When Cu(100) with 1/4 ML of substitutional Si in the topmost layer is calculated with PBEsol (remark: the added element's arrangement is assumed), the work function is 4.64 eV.